Simulation summary

Ge2Ru2Sm (space group I4/mmm) was studied in DFT-r2SCAN, where its worst-axis ρ_0λ equals 19.9 ×10⁻¹⁶ Ω m².
MnNNi2Rh (space group P4/mmm) was studied in DFT-r2SCAN, where its worst-axis ρ_0λ equals 17.7 ×10⁻¹⁶ Ω m² and its current spin polarisation P equals 20 %.
Co2InLa (space group Pmma) was studied in DFT-r2SCAN, where its worst-axis ρ_0λ equals 37.7 ×10⁻¹⁶ Ω m².
Nb5GaSb2 (space group I4/mcm) was studied in DFT-r2SCAN, where its worst-axis ρ_0λ equals 23.1 ×10⁻¹⁶ Ω m².
Within DFT-r2SCAN, Co2Fe (space group P4/mmm) is found to have a worst-axis ρ_0λ of 8.64 ×10⁻¹⁶ Ω m² and a current spin polarisation P of 70 %.
CaPt3P (space group P4mm) was studied in DFT-r2SCAN, where its worst-axis ρ_0λ equals 16.2 ×10⁻¹⁶ Ω m².
CeYbSi2O7 (space group C2) was studied in r2SCAN+U, where its worst-axis ρ_0λ equals 937 ×10⁻¹⁶ Ω m².
Within DFT-r2SCAN, Ag6InMg (space group P4/mmm) is found to have a worst-axis ρ_0λ of 11.2 ×10⁻¹⁶ Ω m².
Within DFT-r2SCAN, MoV (space group Imma) is found to have a worst-axis ρ_0λ of 9.42 ×10⁻¹⁶ Ω m².
Tb2Os3Si5 (space group P4/mnc) was studied in DFT-r2SCAN, where its worst-axis ρ_0λ equals 63.6 ×10⁻¹⁶ Ω m².
Within DFT-r2SCAN, IrMo5V6 (space group Immm) is found to have a worst-axis ρ_0λ of 9.73 ×10⁻¹⁶ Ω m².
ThCr2Si2-type Co2PuSi2 was studied in DFT-r2SCAN, where its worst-axis ρ_0λ equals 125 ×10⁻¹⁶ Ω m².